BEEF-vdW run on monoclinic SnMnS4 (space group No. 10), AFM stacking of FM (100) layers finished: net spin moment = 0.00 μB/atom